First-principles data

α-cristobalite SiO2(101) surface with 4.9 single silanol groups/nm², reaction O-H* + InEt3 → O-InEt2* + C2H6 (first ligand exchange), cell area 1.63 nm²
functional: HSE06-D3(BJ)//r²SCAN+rVV10 with a ωB97M-V cluster correction
remark: r2SCAN+rVV10 missed its lab check on barriers
activation energy from the adsorbed state: 0.70 eV
transition-state energy relative to the separated reactants: -0.38 eV
reverse barrier from the adsorbed products: 2.02 eV
overall ΔE‡ including the desorption step (greatest rise from any state to any that follows it): 0.70 eV

H-covered Ge(001)-2×1, reaction GeH3SiH3(g) + H* → GeH3* + SiH4(g) (exchange with a surface group; the two bonds swap partners) at a surface Sn atom next to Ge, 2.56 nm² supercell
functional: r²SCAN+rVV10
change in activation energy on including ZPE, with the adsorbed state as the initial state: -0.06 eV
zero-point energy correction to the transition-state energy relative to the separated reactants: -0.03 eV
change in the pre-reaction adsorption energy on including ZPE: 0.03 eV

aqueous conversion of [RuO2(C2O4)(H2O)] (trigonal bipyramidal, triplet, ligand bound by 2 carboxyl O) to [RuO(C2O4)(OH)2(H2O)] (octahedral, singlet, ligand bound by 2 carboxyl O), balanced by liquid water; ligand, in any protonation state: oxalate
functional: PBE0-D3(BJ)/SMD//B3LYP-D4 with no outer waters
remark: not checked against measurements
standard Gibbs energy difference (products − reactants) at 25 °C: 14.5 kJ mol⁻¹

hydroxylated monoclinic HfO2(-111) surface (2.3 terminal OH/nm², 2.3 bridging OH/nm²), surface O atom (bonded to 3 Hf, and to Ti of the adsorbate; 1.2 Å below the adsorbate-free surface's top heavy atom) beside intact adsorbed TiF4, adsorbate coverage of 0.76 per nm²
functional: r²SCAN on r²SCAN+rVV10 geometries
initial-state Bader charge of O (no core hole): -1.31 e
Bader charge on O in the core-hole state, including the charge of the hole: -0.81 e

added Ir atom in a-CaMgSi2O6, +3 charge state, Fermi level at the middle of the gap, averaged over supercells using the most stable site in each
functional: HSE06 on r²SCAN geometries
remark: not checked against measurements; a learned potential made the glass
solution energy with a gas-phase Ir atom as reference: -2.47 eV

Ni2Al3 in P-3m1, Fe on Ni's site
functional: optB86b-vdW on r²SCAN geometries
magnetic moment on the Fe atom: 0 Bohr magnetons

exchange reaction HfI4(g) + SiH2Cl2(g) → HfHI3(g) + SiHCl2I(g)
functional: transition-state theory with Eckart tunneling on ωB97M-V//ωB97X-D3(BJ)
remark: not checked against measurements
log₁₀[k_∞(100 °C)/(cm³ molec⁻¹ s⁻¹)]: -29.4
log₁₀[k_∞(200 °C)/(cm³ molec⁻¹ s⁻¹)]: -26.4
log₁₀[k_∞(300 °C)/(cm³ molec⁻¹ s⁻¹)]: -24.3
log₁₀[k_∞(400 °C)/(cm³ molec⁻¹ s⁻¹)]: -22.9

hydrolysis of Si-O in Si(OH)2F-OH by water with H3PO4 assisting, in aqueous solution, 3 extra explicit H2O, [etchant] = 1 M, associative pathway
functional: LC-ωPBE-D3(BJ)/SMD//B3LYP-D4
remark: this method missed its lab check; in ωB97M-V/SMD it lies below a neighboring minimum, so is no barrier from that side
free energy of the second transition state (2 hydrogen transfers) with respect to the isolated reactants at 25 °C: 40.3 kJ mol⁻¹

gas-phase abstraction Rh(MeCp)(chd) + O → Rh(cyclo[C(CH2)CHCHCHCH])(chd) + OH, chd: 1,3-cyclohexadiene
functional: PBE0-D3(BJ)//ωB97X-D3(BJ)
remark: the same calculation in ωB97M-V missed its lab check on activation energies; the saddle lies below the separated products; a far lower saddle may exist
298 K activation enthalpy for the triplet channel measured from the separated-reactant asymptote: -98.3 kJ mol⁻¹

amorphous Al2O3 with 7.2 F per nm², surface Al atom (bonded to F, H and 4 O; 1.8 Å below the adsorbate-free surface's top heavy atom) beside intact adsorbed SiHMe3, coverage 0.90 per nm²
functional: PBEsol ΔSCF on r²SCAN+rVV10 geometries
remark: its lab check passed, but had no case like this; one small patch, and a learned potential made the glass; the surface is metastable, as it has a lower form; its calibration, in a metal, may not carry over
Al 2p3/2 binding energy (referenced to the vacuum level of the adsorbate-free surface, calibrated to one measured line): 81.32 eV

4H-SiC in P63mc, B on Si's site next to Mg on Si's site, 4H polytype, charge 0, C1 symmetry, local vibrational mode: the highest of 3, mostly of atoms other than the defect's B, in a phonon gap
functional: HSE06 at r²SCAN's lattice
remark: its lab check passed, but had no case like this; the ground state's spin is unsure
harmonic vibrational frequency: 720 1/cm

amorphous indium zinc oxide with an atomic In:Zn ratio of 1:5, O atom (neighbours Zn at 1.89 Å (which has 4 O), Zn at 1.95 Å (4 O), Zn at 1.97 Å (4 O), Zn at 2.07 Å (4 O); 3.86 Å from the defect) at an O vacancy (charge 0; the missing O was bonded to 2 In and 2 Zn; nearest metals In at 1.5 Å, Zn at 2.0 Å, In at 2.5 Å, Zn at 2.5 Å and Zn at 3.3 Å)
functional: HSE06 ΔSCF on r²SCAN geometries
remark: not checked against measurements; a learned potential made the glass; includes a lasting rearrangement of the glass
O 1s binding energy relative to the average for oxygen in the defect-free film: -0.09 eV

rutile SnO2 in P42/mnm, In on Sn's site next to Nb on Sn's site, in its lowest form at each charge
functional: HSE06
remark: not checked against measurements
lowest principal elastic dipole moment at charge 0 (positive sign: defect expands the lattice): 1.7 eV
intermediate principal elastic dipole component, charge 0 (sign convention: positive = expansive): 1.8 eV
P_1 in the 0 charge state (elastic dipole principal values ordered P_1 ≥ P_2 ≥ P_3, positive for dilatation of the crystal): 3.5 eV

lone Ni adatom on free-standing phosphorene-like (puckered) monolayer GeS
functional: rev-vdW-DF2
remark: the same atoms are lower as another defect; not checked against measurements
binding energy of the free neutral atom to the sheet (positive if bound): 3.56 eV

H-covered Si(100)-p(2×1) with all dimers doubly occupied (one H per dimer Si), Ni atom (in C5H7NiO2; bonded to 2 O, and to 2 Si of the surface) of the adsorbed product of the step Si-H* + Ni(acac)2 → Si-Ni(acac)* + Hacac, adsorbate coverage of 0.85 per nm²
functional: r²SCAN on r²SCAN+rVV10 geometries
remark: the product may have lower forms
initial-state Bader charge of Ni (no core hole): 0.22 e
Bader charge on Ni in the core-hole state, including the charge of the hole: 0.44 e
increase in the adsorbate's Bader electron population with the core hole (an overestimate of the charge transfer): 0.62

aqueous cleavage of the Si-O bond of SiH2(SiH3)-OH (a cluster model of silicon) by water (helped by H3PO4), 3 extra explicit H2O, [etchant] = 1 M, associative pathway
functional: ωB97M-V/SMD//B3LYP-D4
remark: this method missed its lab check; the change with temperature is unreliable
Gibbs energy of activation at 80 °C taken as the largest increase from the reactants or any preceding minimum: 72.5 kJ mol⁻¹
log10 of the Eyring rate constant per bond (s⁻¹) at 80 °C and 1 M etchant: 2.1
Gibbs energy of activation at 160 °C taken as the largest increase from the reactants or any preceding minimum: 87.1 kJ mol⁻¹
log10 of the Eyring rate constant per bond (s⁻¹) at 160 °C and 1 M etchant: 2.5

amorphous indium gallium oxide with an atomic In:Ga ratio of 1:1, In atom (bonded to 6 O; 3.06 Å from the defect) at interstitial H (charge -1; as a hydroxyl; nearest metals Ga at 2.6 Å, In at 2.7 Å, In at 2.9 Å, In at 2.9 Å and Ga at 2.9 Å)
functional: HSE06 on r²SCAN geometries
remark: such values missed their lab check, which had only other elements; a learned potential made the glass; metals trap two of the electrons, and in HSE06 such forms are almost never as stable as charge +1
quadrupole coupling constant C_Q of ¹¹⁵In: -167 MHz

isolated Ni(ads) on biaxially strained Au(111) (ε = −3%, compressive)
functional: r²SCAN+rVV10
remark: this method missed its lab check on metal adatoms; probably depends on the cell's size; one such structure, met by chance
adsorption energy from the free atom, once it has entered or rearranged the surface: -3.112 eV

Ru(Me-amd)2(CO)2 adsorbed on Al-terminated RuAl(100) precovered with 1.9 Me-amd per nm², 1.61 nm² cell, Me-amd: N,N'-dimethylacetamidinate
functional: rev-vdW-DF2
adsorbate net charge from Bader charge analysis: -2.22 e
change in surface work function after adsorption: -0.09 eV
wavenumber of the stiffest harmonic adsorbate mode: 3046 1/cm

A-type La2O3, zirconium on the lanthanum site (Zr_{La}), charge 0, spin 1/2, about Cs symmetry, nucleus: O with 1 Zr at 2.15 Å and 3 La at 2.32 to 2.37 Å, 2.15 Å from the atom with the most spin
functional: HSE06
remark: this charge is never the stable one
smallest-magnitude principal value of the ¹⁷O hyperfine tensor: -0.34 MHz
intermediate-magnitude principal value of the ¹⁷O hyperfine tensor: -0.50 MHz
principal component of A(¹⁷O) with the largest absolute value: -18.5 MHz
A_iso^core(¹⁷O): 4.52 MHz

short-circuited W(110)/Pca2_1-Hf0.5Zr0.5O2(001)/W(110) heterostructure, 8 cation planes thick, ordered alloy, bcc W strained to fit the film, abrupt single-domain model, polarization counted from cubic fluorite, with Nb in place of the metal of the electrode's first plane at its top interface, polarized toward the top interface, at the interface that the polarization points toward
functional: r²SCAN+rVV10
remark: not checked against measurements; the film reconstructed here
areal density of contacts between hafnium in the film and niobium in the electrode: 13.9 per nm²
d_min(Hf_film–Nb_electrode): 2.92 Å
avg. contact length, film Hf to electrode Nb: 3.32 Å

amorphous indium gallium oxide with an atomic In:Ga ratio of 1:5, In atom (neighbours O at 2.14, 2.16, 2.18, 2.18, 2.21 and 2.37 Å; nearest metal Ga at 2.97 Å; 3.99 Å from the defect) at an O vacancy (charge +2; the missing O was bonded to 3 Ga; nearest metals Ga at 1.4 Å, Ga at 2.2 Å, Ga at 2.4 Å, Ga at 3.4 Å and Ga at 3.5 Å)
functional: HSE06 on r²SCAN geometries
remark: such values missed their lab check, which had only other elements; a learned potential made the glass; the structure isn't a minimum in HSE06; includes a lasting rearrangement of the glass
quadrupole coupling constant C_Q of ¹¹⁵In: -174 MHz
asymmetry parameter η of the electric field gradient tensor: 0.84

SnSSe (Se-Sn-S from the bottom) on SnSe2 bilayer in AbC AbC stacking, sites labeled bottom to top, uppercase for anions and lowercase for cations, strained to the same lattice parameter
functional: LDA
remark: not checked against measurements
absolute VBM position (referenced to the vacuum above): -6.292 eV
conduction-band minimum (CBM) measured from the upper-surface vacuum level: -5.721 eV

surface reaction Al(CH3)2Cl* + NiCl2* ⟶ Al(CH3)2Cl2* + NiCl* on the Al/Ni-terminated NiAl(110) slab
functional: RPBE//rev-vdW-DF2
remark: further bonds break past the saddle
energy barrier measured from the isolated adsorbed reactants: 0.38 eV